DFT results

Task: estimate the DFT (r2SCAN) result for Cu4NiO5 (space group Pmmn).
Answer: heat of formation -0.78 eV/atom

Q: What does r2SCAN+U give for Fe4O5(OH)3 (space group Pm)?
A: The volumetric mass density is 4.29 g/cc and the energy above the convex hull of competing phases is 59 meV atom⁻¹.

Task: estimate the PBE+U result for Ni4O5 (space group C2/m).
Answer: volumetric mass density 5.53 g/cc and N(EF) 0.30 per eV per atom

Task: estimate the r2SCAN+rVV10 result for Ba3AlP3 (space group Cmce).
Answer: heat of formation -1.25 eV/atom